DFT results

compound; space group; system; theory; remark; A_iso(⁸⁹Y) [MHz]; ⁸⁹Y dipolar hyperfine coupling constant T (A∥ = A_iso + 2T) [MHz]
cubic Y₂O₃; Ia3̄; Co_Y, charge +2, spin 3, on the Y site with 6 O at a mean 2.28 Å, about C1 symmetry, nucleus: Y with 6 O at 2.20 to 2.45 Å, 3.81 Å from the atom with the most spin; HSE06 hybrid DFT; "hardly checked against measurements for such a metal; a lower, rearranged state exists; the isotropic part lacks core polarization"; 1.13; -0.19